Computed values

formula & case & functional & remark & result \\
\hline
sapphire (aluminum(III) oxide) & aluminum-site silver (Ag$_\text{Al}$), charge 0, spin 1, about C3 symmetry, nucleus: Al with 6 O at 1.82 to 1.99 Å, 3.25 Å from the atom with the most spin, mean of 3 alike & HSE06 & the isotropic part lacks core polarization & ²⁷Al isotropic hyperfine coupling constant -2.71 MHz; b(²⁷Al) = (A$_∥$ − A$_{iso}$)/2 0.39 MHz \\
the product complex of the gas-phase oxygen transfer Ir(hfac)(CO)2 + N2O → IrO(hfac)(CO)2 + N2 & singlet; hfac: hexafluoroacetylacetonate & PBE0-D3(BJ)//ωB97X-D3(BJ) & not checked against measurements; spin-contaminated & enthalpy relative to the separated reactants at 298 K 119.6 kJ mol⁻¹ \\
a-InZnO (In:Zn = 5:1) & O atom (neighbours In at 2.11 Å (which has 5 O), In at 2.25 Å (6 O), In at 2.30 Å (5 O), In at 2.34 Å (6 O); 2.25 Å from the defect) at an O vacancy (charge +2; the missing O was bonded to 4 In; nearest metals In at 2.3 Å, In at 2.7 Å, In at 2.7 Å, In at 2.8 Å and In at 3.4 Å), broadened by 1 eV, energy scale aligned to the experimental peak of ZnO & LAK with a full core hole on r²SCAN geometries & such values missed their lab check; a learned potential made the glass & O K-edge onset energy (σ = 0.25 Mb) 531.49 eV; spectral centroid E$_c$ of the oxygen K-edge absorption in the range 528 to 548 eV 537.57 eV; O K-edge XANES peak energy (peak 1 of 2) 533.0 eV; position of the 2nd of 2 oxygen K-edge absorption peaks 536.8 eV \\
gaseous TiCl3(NHtBu) & name: (tert-butylamido)trichlorotitanium & binary-encounter-Bethe (BEB) theory on G0W0 levels//ωB97X-D3(BJ) & not checked against measurements & peak electron-impact TICS 27.4 Å²; electron energy at the peak of the ionisation cross section 72 eV \\